First-principles data

We ran HSE06 on TlBeGaBr4 (P21/m, monoclinic) and found that its calculated band gap is 3.7 eV. When Tl3Ce2ScS6 (C2/m) is calculated with r²SCAN+rVV10, the mean atomic volume is 26 Å3/atom. When TlC6OF5 (P-1, triclinic) is calculated with r²SCAN+rVV10, the average electron effective mass is 0.71 m0. We ran r²SCAN+rVV10 on C8H22N8NiO10 (P-1, triclinic) and found that its E(VB) − E(VB−1) in the spin channel of the valence-band maximum is 0.11 eV and its splitting between the highest spin-up and highest spin-down valence states is 0.02 eV. When Dy6Ni2Sn (Immm) is calculated with r²SCAN (remark: metallic, and in good metals electrons carry most of the heat), the Pugh's ratio B/G is 2.43, the P-wave velocity V_P is 3.25 km s⁻¹, the S-wave velocity V_S is 1.67 km s⁻¹, the average acoustic velocity is 1.87 km s⁻¹, the Debye temperature θ_D is 190 K and the glass limit of κ_lat is 0.43 W/(m K). When La2NiRhBi4 (P-4m2, tetragonal) is calculated with r²SCAN+rVV10, the calculated band gap with SOC is 0.00 eV. We ran r²SCAN on HfRh6Sb (P4/mmm, tetragonal) and found that its Bader partial charge averaged over Hf sites is 1.80 e, its Bader partial charge averaged over Rh sites is -0.42 e and its Bader partial charge averaged over Sb sites is 0.73 e. When V5Ge3B (P63/mcm, hexagonal) is calculated with r²SCAN, the plasma frequency is 1.49 eV, the RMS Fermi velocity is 1.52 ×10⁵ m/s, the ρ_0λ product is 36.4 ×10⁻¹⁶ Ω m², the minimum unscreened plasma frequency is 1.42 eV, the maximum plasma frequency is 1.63 eV and the figure of merit ρλ along the optimal transport axis is 29.9 ×10⁻¹⁶ Ω m². When Pt4SnGe (C2/c, monoclinic) is calculated with HSE06, the calculated band gap is 0.0 eV. When C6H4CuN6O2 (P21/m, monoclinic) is calculated with r²SCAN+rVV10, the copper 3d occupation number per atom is 9.3, the DOS-weighted average of E − E_VBM over occupied Cu 3d states is -2.20 eV, the carbon 2p occupation number per atom is 2.3, the DOS-weighted average of E − E_VBM over occupied C 2p states is -5.89 eV, the oxygen 2p occupation number per atom is 4.7 and the DOS-weighted average of E − E_VBM over occupied O 2p states is -3.69 eV. We ran r²SCAN on Cs2TaF7 (C2/c, monoclinic) and found that its c-axis hole effective mass is 17 m0 and its hole eff. mass (b direction) is 33 m0. We ran r²SCAN on PtZnGa2 (Cmcm, orthorhombic) and found that its Re ε_r at 633 nm wavelength is 0.72 and its imaginary part of the dielectric function at 633 nm is 20.